Simulation summary

[DFT (r2SCAN)] wurtzite GaN in P63mc, interstitial B, charge +1: distance between B and its nearest N neighbour = 1.28 Å, B–N stretching force constant for the nearest N atom = 67.2 eV/Å², distance between B and its nearest Ga neighbour = 1.93 Å, B–Ga stretching force constant for the nearest Ga atom = 15.9 eV/Å², interatomic distance r between B and its 2nd–4th closest Ga atoms = 2.47 Å, bond-stretching force constant between boron and each of its 2nd to 4th closest gallium atoms = 2.6 eV/Å²